Within HISS, V_O defect in the interface region of a-Al2O3 on a-SiO2 (5.9 Å into the amorphous SiO2 from interface 1, at a site bonded to 2 Si) (remark: one site in one model; shallow levels aren't counted) is found to have a stable defect charge at E_F − E_V = 0, with E_V that of a-Al2O3 of 2 e and a thermodynamically stable charge state for E_F at the a-Al2O3 CBM of -1 e.